Computed values

At the r2SCAN+rVV10 level, the reaction Si2H6(g) → SiH3* + SiH3* (dissociative adsorption; SiH3 goes to the Ga atom and SiH3 to the P atom) at the two atoms of one dimer (bare Ga and bare P) on clean GaP(001)-2×4 with mixed dimers (2.36 nm² cell) shows a TS bond length of the new Si-Ga bond of 2.96 Å, a TS bond length of the new Si-P bond of 2.39 Å and a Si-Si distance at the transition state (a bond that the reaction breaks) of 2.55 Å.